DFT results

compound & symmetry & case & theory & remark & formation energy relative to the most stable C site in the extreme Zr-rich limit, where a native defect has zero formation energy [eV] & formation energy relative to the most stable C site in the extreme Si-rich limit, where a native defect has zero formation energy [eV] & formation energy above that of the most favorable C site, for chemical potentials at the middle of their allowed range [eV] \\
\hline
Zr2Si (zirconium silicide) & I4/mcm, #140 & reconfigured defect derived from C substituting for Zr & GGA-PBEsol & not checked against measurements; a host atom left its site as it relaxed & 5.59 & 2.17 & 3.08 \\